First-principles data

| Crystal | Case | Functional | Remark | Binding energy (positive if they attract) (La_Hf(-1) + Ta_Hf(-4) → La_Hf–Ta_Hf(-5)) [eV] |
|---|---|---|---|---|
| ferroelectric orthorhombic HfO₂ | defect pair of lanthanum incorporated on the hafnium sublattice and tantalum incorporated on the hafnium sublattice (LaHf–TaHf) | DFT (r2SCAN) | some electrons of La_Hf–Ta_Hf(-5) may be the host's own; La_Hf–Ta_Hf(-5) may not be converged; some electrons of Ta_Hf(-4) may be the host's own | -0.19 |